Calculated properties

crystal; space group; system; functional; remark; result
Sm2Nb2O7; Fd-3m, no. 227; bands: r2scan, kelvin: 600; r2SCAN+DMFT on the frontier bands at 600 K, paramagnetic; 4f moments left out; paramagnet's lasting local moment along one axis by DMFT on the frontier bands 1 μB
Fe3ScO6; C2/c; -; r2SCANh; -; calculated band gap 2.79 eV
Ga2TiO4Se; C2; -; r2SCAN+U+rVV10; -; "density 5.15 g/cm³; energy above competing phases 47 meV/atom"
ordered InSe0.5S0.5; P3m1, no. 156; -; optB86b-vdW; -; net moment 0.00 μB/atom